[RPBE//rev-vdW-DF2] adsorbed Rh(CH2CHCH2)2 on Rh(111) (remark: the same calculation in rev-vdW-DF2 missed its lab check): formation energy, ΔE_form, using solid Rh, CH4 gas and H2 gas as references = 7.11 eV